{"formula": "ZnInGaO4", "sg": "R3m", "case": "Co on Zn's site, ordered model, neutral, 3 unpaired electrons, 1e20 defects/cm³", "xc": "HSE06 (partly with r2SCAN force constants) + T-matrix and Boltzmann transport", "remark": "the same calculation in r2SCAN missed its lab check; leaves out scattering by the defect's spin or reorientation; the real, disordered material conducts heat much less well", "defect contribution to the mean phonon scattering rate at 0.5 THz [ns⁻¹]": 0.00024, "defect contribution to the mean phonon scattering rate at 1 THz [ns⁻¹]": 0.0050, "defect contribution to the mean phonon scattering rate at 1.5 THz [ns⁻¹]": 0.034, "defect contribution to the mean phonon scattering rate at 2 THz [ns⁻¹]": 0.11, "defect contribution to the mean phonon scattering rate at 3 THz [ns⁻¹]": 3.0, "defect contribution to the mean phonon scattering rate at 4 THz [ns⁻¹]": 3.7}